Calculated properties

AP-stacked WSe2/MoSe2 vdW heterobilayer (bottom → top, AbA BaB), site order bottom to top, uppercase = anion, coherently strained layers, symmetric double-gate doping, Tel = 300 K, fixed ions | LDA (remark: not checked against measurements) | fraction of the 2DEG in layer 1 from the bottom at sheet density ns = 0.3×10¹³ cm⁻² 0.32 | fraction of the 2DEG in layer 2 from the bottom at sheet density ns = 0.3×10¹³ cm⁻² 0.68 | fraction of the 2DEG in layer 1 from the bottom at sheet density ns = 1×10¹³ cm⁻² 0.33 | fraction of the 2DEG in layer 2 from the bottom at sheet density ns = 1×10¹³ cm⁻² 0.67 | fraction of the 2DEG in layer 1 from the bottom at sheet density ns = 3×10¹³ cm⁻² 0.35 | fraction of the 2DEG in layer 2 from the bottom at sheet density ns = 3×10¹³ cm⁻² 0.65
untwisted (0°) GaSe bilayer with AbbA BccB interlayer registry, bottom-up stacking notation, uppercase anions, clamped-ion calculation with symmetric dual-gate doping and 300 K carriers | rev-vdW-DF2 (remark: not checked against measurements) | fraction of the 2DEG in layer 1 from the bottom at sheet density ns = 0.3×10¹³ cm⁻² 0.50 | fraction of the 2DEG in layer 2 from the bottom at sheet density ns = 0.3×10¹³ cm⁻² 0.50 | fraction of the 2DEG in layer 1 from the bottom at sheet density ns = 1×10¹³ cm⁻² 0.51 | fraction of the 2DEG in layer 2 from the bottom at sheet density ns = 1×10¹³ cm⁻² 0.49 | fraction of the 2DEG in layer 1 from the bottom at sheet density ns = 3×10¹³ cm⁻² 0.52 | fraction of the 2DEG in layer 2 from the bottom at sheet density ns = 3×10¹³ cm⁻² 0.48